Calculated properties

crystal  space group  functional  maximum atomic magnetic moment μ_max [Bohr magnetons]  saturation magnetization [T]  E(lowest non-FM order) − E(FM) [meV per magnetic atom]
CrSnSbO₆  P4₂nm  DFT (r2SCAN)  2.43  0.00  -2